Calculated properties

Mg$_{3}$PtZn$_{2}$ (P4/mmm, No. 123) by MACE-MPA-0 (machine-learned potential) (remark: without LO-TO splitting) → maximum zone-center phonon frequency (no LO-TO splitting) 280 1/cm